In₂IrPd in Fm3̄m, species: O2 by r2SCAN+rVV10 => energy liberated on incorporation of O₂ 5.84 eV per molecule, gravimetric O₂ uptake in the first step 2.3 %